Computed values

Formula; Case; Theory; Remark; log10 k (k in s⁻¹, reaction from the adsorbed state, 25 °C); log10 k (k in s⁻¹, reaction from the adsorbed state, 250 °C); log10 k (k in s⁻¹, reaction from the adsorbed state, 600 °C)
Si(111) with a monolayer of H (one on each outermost Si atom); etch step (*Si)GeBr3 + HF(g) + H2O(g) → *SiH + GeBr3F(g) + H2O(g) (HF breaking the last Ge-Si back bond, with H2O as the proton's relay), lateral cell size: 1.15 nm²; transition-state theory on HSE06-D3(BJ)//r²SCAN+rVV10 with a ωB97M-V cluster correction; r2SCAN+rVV10 missed its lab check on barriers; -39.8; -18.1; -6.5